DFT results

Task: estimate the r2SCAN+rVV10 result for AlCs₂F₆Li [Fm-3m].
Answer: volume 14.9 Å³ per atom